Simulation summary

compound, space group, system, theory, remark, result
aluminum nitride (AlN), #186, "N primary knock-on atom (PKA), WZ, 4 bonds to Al, 192-atom cell, 0 K, knock-on ≈3° off [11-20], 38° from head-on with a bonded atom, impact parameter b = 0.2 Å to N 3.1 Å ahead, E_PKA = 20.6 eV, single run", PBEsol on r2SCAN geometries, not checked against measurements, trajectory maximum of E_pot − E_pot(perfect crystal) 15.58 eV
reaction AlF(NH2)2(g) + e⁻ → AlF(NH2)(g) + NH2⁺(g) + 2e⁻, -, -, CCSD(T)//ωB97X-D3(BJ), not checked against measurements, thermodynamic threshold (T = 0 K) 15.74 eV
N on O's site in amorphous Ga-Zn oxide (Ga:Zn = 1:1), -, "at an O site originally bonded to Ga at 1.92 Å, Ga at 1.96 Å, Zn at 2.00 Å, Zn at 2.21 Å", DD-PBE0, "a learned potential made the glass; not checked against measurements, and a related check on crystals missed; a single hole may be bound too weakly; one site in one model", U_eff 0.26 eV
otherwise H-covered Si(110), -, "reaction SiH3CH3(g) → SiH3* + CH3* (dissociative adsorption) at two top atoms that surface each other across a trough (bare Si and bare Si), 1.25 nm² cell", HSE06-D3(BJ)//r2SCAN+rVV10, not checked against measurements, "adsorption energy before reaction, E(adsorbed) − E(separated) -0.35 eV; reaction energy from separated reactants to product -2.39 eV"
splitting of surface-bound BOC(CH3)(CHC(CH3)(O)) into surface-bound acac and one B adatom on the (211) face of Rh, -, acac: acetylacetonate, r2SCAN+rVV10//rev-vdW-DF2, the same calculation in rev-vdW-DF2 missed its lab check; the slab's lower magnetic state isn't used, transition-state energy relative to the adsorbed reactant 1.30 eV
a free-standing (112) film of 5 cation layers cut from tetragonal (P42/nmc) ZrO2, -, "indexed on a 3.6 × 3.6 × 5.2 Å cell, bare, held to its symmetry", r2SCAN+rVV10, not checked against measurements; keeps its phase only while its symmetry is held, mean nearest-neighbor cation–anion distance in cation layer 1 from the surface (two-face average) 2.081 angstrom; mean nearest-neighbor cation–anion distance in cation layer 2 from the surface (two-face average) 2.154 angstrom; mean nearest-neighbor cation–anion distance in cation layer 3 from the surface (two-face average) 2.182 angstrom
solid In(C5H10NOS)3 (C5H10NOS has SMILES CCN(CC)C(=O)[S-]), -, "P-1 phase, molecular solid, 2 formula units in each primitive cell", rev-vdW-DF2, this method missed its lab check on differences between like compounds, ΔZPVE (solid → vapor) -5.3 kJ/mol
reaction AlH2(acac)* → AlH(acac)* + H* on Ir(111), -, acac: acetylacetonate, rev-vdW-DF2, this method puts whole depositions too far uphill; a bond is so stretched that an adsorbate may be little more than its pieces, ΔE_rxn (species adsorbed separately) -0.04 eV
"strontium-doped ZrO2 in the polar Pca2_1 phase, Sr on 3.12% of cation sites with compensating V_O on 1.56% of O sites", -, "one Zr31SrO63 quasi-random supercell as a single-domain (111) film, equibiaxial strain of -2%, Voigt axes set with 1 on the long axis and 3 on the polarization vector counted from the fluorite structure", r2SCAN+rVV10, not checked against measurements, C44 87 GPa; C55 90 GPa; C66 121 GPa
IGZO (InGaZnO4), #10, "H–O defect pair (H_{i}–O_{i}), cation-ordered structure, total magnetic moment 1 μB for q = +2 and 0 μB for q = +1, metastable configuration at q = +1", HSE06 + one-dimensional multiphonon theory, "the pair isn't bound at some charges; one vibration describes it poorly; such values missed their lab check badly, and real capture can be far faster", "σ_p (direct multiphonon, 300 K, q = +1) 4.6e-23 cm²; σ_p (direct multiphonon, 450 K, q = +1) 3e-21 cm²; hole capture coefficient C_p at 300 K by direct multiphonon capture, initial charge state +1 3.7e-16 cm³/s; activation energy of the hole capture cross section near 300 K for charge state +1 0.31 eV"
titanium disilicide (TiSi2), #70, "C54-type structure, setting with b < a < c, sheared along [010] on the (001) plane, remaining stresses relaxed to zero", DFT (r2SCAN), this method missed its lab check; in r2SCAN an instability sets in before the peak, theoretical strength in shear τ_th (first local maximum of the Cauchy stress) 22.4 GPa; ratio of ideal shear strength to shear modulus 0.187
cleavage of the SnF(OH)–F bond in gas-phase SnF2(OH), -, -, PBE0-D3(BJ)//ωB97X-D3(BJ), not checked against measurements, 0 K bond dissociation energy 2.68 eV
elementary step CH3CN* → CH2CN* + H* at the Al/Co-terminated (110) surface of CoAl, -, -, harmonic transition-state theory on optB88-vdW//rev-vdW-DF2, the same calculation in rev-vdW-DF2 missed its lab check on barriers, "lg(k_fwd/s⁻¹) at 200 °C -1.6; lg(k_fwd/s⁻¹) at 300 °C 0.9; lg(k_fwd/s⁻¹) at 400 °C 2.7; log10 of the reverse rate constant in s⁻¹ at 300 °C, per site at unit coverages 3.2; log10 of the reaction probability per gas-surface collision at 300 °C 0.0"
isolated neutral Mn–Ba diatomic system, -, "collision: head-on, energy: CM frame, electronic state: lowest found", scalar-relativistic MP2, "not checked against measurements; far from CCSD(T), as second order isn't enough", minimum approach distance at an energy of 30 eV 1.348 angstrom
ytterbium-doped wurtzite AlN (4.17% of cation sites), -, "0 GPa, Al46Yb2N48 quasirandom supercell, single configuration", DFT (LDA), -, piezoelectrically stiffened longitudinal sound velocity along the c axis 10.03 km/s
the reaction Rh(Cp)* → Rh* + (Cp)* on Al/Rh-terminated RhAl(110), -, -, harmonic transition-state theory on RPBE//rev-vdW-DF2, a much lower path may exist; DFT didn't follow the whole path, "lg(k_fwd/s⁻¹) at 200 °C -10.6; lg(k_fwd/s⁻¹) at 300 °C -6.6; lg(k_fwd/s⁻¹) at 400 °C -3.7; log10 of the reverse rate constant in s⁻¹ at 300 °C, per site at unit coverages 3.7"
gaseous YCp2(SiMe3), -, -, PBE0-D3(BJ), -, molecular dipole moment 3.49 D; energy of the highest occupied molecular orbital -5.17 eV; computed ΔE_HOMO-LUMO 3.64 eV; zero-point vibrational energy 729.4 kJ/mol; standard molar entropy at 298 K 594 J/(mol K); strongest IR band position (harmonic) 799 cm-1
monoclinic gallia, -, "C–Sn defect pair (CO–SnGa), -1 charge state, on 4-fold oxygen and 6-fold gallium sites, in C1 symmetry", DFT (r2SCAN), -, mean C–Ga distance (defect C to 2 Ga neighbours) 1.902 angstrom; total spin magnetic moment 0 μB
"aluminum-doped ZrO2 in the polar Pca2_1 phase, Al on 6.25% of cation sites with compensating V_O on 1.56% of O sites", -, "one Zr30Al2O63 quasi-random supercell as a single-domain (001) film, equibiaxial strain of -2%, Voigt axes set with 1 on the long axis and 3 on the polarization vector counted from the fluorite structure", r2SCAN+rVV10, not checked against measurements, C11 394 GPa; C22 399 GPa; C33 422 GPa; C23 150 GPa; C13 122 GPa; C12 179 GPa
gaseous Sn(vinyl), -, name: vinyltin, PBE0-D3(BJ)//ωB97X-D3(BJ), not checked against measurements, vertical ionization energy 6.77 eV; adiabatic ionization energy 6.74 eV; VEA 1.05 eV; electron affinity E(optimized neutral) − E(optimized anion) 1.11 eV; E(neutral) − E(anion) at the anion's equilibrium geometry 1.12 eV
beta-silicon nitride, -, "C–Mg defect pair (CSi–MgSi), charge -2, C1 symmetry, local vibrational mode: the highest of 3 found about its light atoms, mainly a stretch of N-C", DFT (r2SCAN), further local modes may be missing, Δω_harm (¹²C→¹³C at defect C) -32.0 cm-1; harmonic ¹⁴N → ¹⁵N isotope shift for an N atom 1.32 Å from the defect C atom -16.6 cm-1
zinc-blende gallium(III) arsenide, #216, "H in an interstitial position (H_{i}), charge state -1", HSE06 (partly with r2SCAN force constants) + T-matrix, "not checked against measurements; the defect's scattering is probably a little low; a weak resonance can come from the cell's size; from a small supercell, whose images affect the defect strongly", phonon-scattering resonance frequency f_res 1.7 THz
additional O atom in a-Ta50N32O18, -, "mean of the supercells, without zero-point correction", RPBE on rescaled r2SCAN geometries, "not checked against measurements; the chain of hops may not join up in DFT; exchange with the host's own atoms wasn't searched, and may be easier; for H in metallic glasses such barriers are mostly above the measured ones; a learned potential made the glass", per-atom activation energy of the permeation coefficient with spin-triplet O2 gas as the reference -1.36 eV; activation energy for diffusion Q_d 2.15 eV
CsCl-type IrAl(110) / N-terminated rock-salt TiN(111) (7 atomic planes) / CsCl-type IrAl(110) junction, -, "stacking sequence from the bottom, 6:10:6 surface-cell match, coherency strain at most 1.3%, relative azimuthal rotation of close-packed rows between neighbours 19° then 19°", DFT (r2SCAN), an idealized interface, net Bader charge per unit area of the lower IrAl 7.7 e/nm²; Bader charge per area on the TiN (positive = electron deficit) -15.3 e/nm²; net Bader charge per unit area of the upper IrAl 7.7 e/nm²